Computed values

Q: What does r²SCAN+U give for monoclinic Ag2Ni2TiO5 (space group No. 6)?
A: The energy above competing phases is 28 meV/atom.

Task: estimate the PBE result for Ba2HoBiO6 (space group Fm-3m).
Answer: energy of formation -2.42 eV per atom